Hf2Zr4AgHg (112) surface (Pmmm) by r2SCAN+rVV10 -> γ_surf 2.03 J/m^2